Q: What does harmonic transition-state theory on rev-vdW-DF2 give for H elimination from adsorbed Pt(CH2CHCH2)2 to adsorbed Pt(CH2CHCH2)(CH2CHCH) on Si-terminated PtSi(011) (lattice axes b < a < c) carrying 5.7 Cl/nm² (periodic surface cell of 1.58 square nanometres) (remark: this method missed its lab check on clean surfaces' barriers; the layer rearranges into a higher form than its reference, and a lower one may exist; the barrier may be too low, as DFT didn't follow the whole path; may be too fast, as any rise to the separated fragments isn't counted)?
A: The 200 °C forward rate constant, log10(k/s⁻¹) is 4.2, the 300 °C forward rate constant, log10(k/s⁻¹) is 5.7, the 400 °C forward rate constant, log10(k/s⁻¹) is 6.8 and the common logarithm of the reaction probability per surface collision from the gas phase at 300 °C, layer blocking not included is -8.0.

Q: What does harmonic transition-state theory on r2SCAN+rVV10//rev-vdW-DF2 give for the reaction Ru(acac)2(CO)2* → Ru(acac)2(CO)* + CO* on Ru(10-15) precovered with 5.9 NH per nm² (1.69 nm² cell, acac: acetylacetonate) (remark: the same calculation in rev-vdW-DF2 missed its lab check on clean surfaces' barriers; the layer rearranges into a higher form than its reference, and a lower one may exist; the search may have missed a lower arrangement of the layer; the barrier may be far too high, as the top wasn't joined to the reactant; no saddle, as the path falls straight to the products; may be too fast, as any rise to the separated fragments isn't counted)?
A: The 200 °C forward rate constant, log10(k/s⁻¹) is 8.6, the 300 °C forward rate constant, log10(k/s⁻¹) is 9.1, the 400 °C forward rate constant, log10(k/s⁻¹) is 9.4 and the common logarithm of the reaction probability per surface collision from the gas phase at 300 °C, layer blocking not included is 0.0.

Q: What does harmonic transition-state theory on optB88-vdW//rev-vdW-DF2 give for the cleavage reaction H2O2(a) → 2 OH(a) on the N(CH3)2-covered Mo(110) facet (4.5 N(CH3)2 per square nanometre) (periodic surface cell of 1.12 square nanometres) (remark: the same calculation in rev-vdW-DF2 missed its lab check on clean surfaces' barriers; the layer rearranges into a higher form than its reference, and a lower one may exist; only an estimate, as no saddle converged)?
A: The 200 °C forward rate constant, log10(k/s⁻¹) is 13.0, the 300 °C forward rate constant, log10(k/s⁻¹) is 13.1, the 400 °C forward rate constant, log10(k/s⁻¹) is 13.1 and the log10 of the site-normalized backward rate constant in s⁻¹ at unit coverages, 300 °C is -30.3.

Q: What does harmonic transition-state theory on rev-vdW-DF2 give for the reaction Ti(CH3)Cp2* → Ti(CH3)(Cp)* + (Cp)* on Si-terminated C49-TiSi2(021) (axes a < c < b) (remark: this method missed its lab check on barriers; DFT didn't follow the whole path)?
A: The 200 °C forward rate constant, log10(k/s⁻¹) is 2.8, the 300 °C forward rate constant, log10(k/s⁻¹) is 4.4, the 400 °C forward rate constant, log10(k/s⁻¹) is 5.6 and the log10 of the site-normalized backward rate constant in s⁻¹ at unit coverages, 300 °C is -1.6.